Computed values

cubic CoSi2 in Fm-3m, argon interstitial defect (Ar_i), ground-state site, kick-out geometry with Ar on the Co site, Ar neighbors: 8 Si and 1 Co, matrix Co shifted off-lattice | r²SCAN (remark: rough, from a coarse k-mesh) | relaxation volume: 25.1 Å³
B1 MgO, vacancy–scandium defect pair (Vac_Mg–Sc_Mg), lowest-energy configuration for each charge state | HSE (remark: not checked against measurements) | relaxation volume (charge 0): 4.9 Å³
diamond-cubic Ge in Fd-3m, sulfur–nitrogen defect pair (S_Ge–N_Ge), lowest-energy configuration for each charge state | HSE | relaxation volume (charge +1, Fermi level at the valence band top): -19.5 Å³ | relaxation volume (charge +1, Fermi level at the conduction band bottom): -11.3 Å³ | slope of the formation energy with tensile biaxial strain in the (001) plane (charge +1, Fermi level at the valence band top): 115 meV/% | slope of the formation energy with tensile strain under uniaxial stress along [110] (charge +1, Fermi level at the valence band top, minimum over orientations): -24 meV/% | slope of the formation energy with tensile strain under uniaxial stress along [110] (charge +1, Fermi level at the valence band top, maximum over orientations): 136 meV/%
4H-SiC in P6_3mc, carbon vacancy defect adjacent to a vanadium dopant on a silicon site, lowest-energy configuration for each charge state | HSEsol (remark: not checked against measurements) | relaxation volume (charge -1, Fermi level at the valence band top): -1.8 Å³ | relaxation volume (charge -1, Fermi level at the conduction band bottom): -2.1 Å³ | slope of the formation energy with tensile biaxial strain in the (001) plane (charge -1, Fermi level at the valence band top): -111 meV/% | slope of the formation energy with tensile strain under uniaxial stress along [100] (charge -1, Fermi level at the valence band top): -44 meV/%